DFT results

We ran DFT-LDA on Mn at the Σ9 (114)[1$\bar{1}$0] symmetric tilt grain boundary in bcc Mo (substitutional at Mo site, 4.75 solute atoms/nm²) (remark: the functionals differ on the solute's moment) and found that its magnetic moment of the Mn solute is 0.00 μB. We ran DFT-LDA on RuAl (CsCl structure) Σ3 (112)[1$\bar{1}$0] STGB containing Mn substituted for Ru (solute coverage 4.59 atoms/nm²) (remark: the solute changed the boundary's structure) and found that its magnetic moment of the Mn solute is 2.86 μB. We ran DFT-LDA on the Mn-containing symmetric tilt CSL boundary Σ13 (320)[001] in fcc-Cu (substitutional at Cu site, 1.45 solute atoms/nm²) and found that its magnetic moment of the Mn solute is 3.74 μB.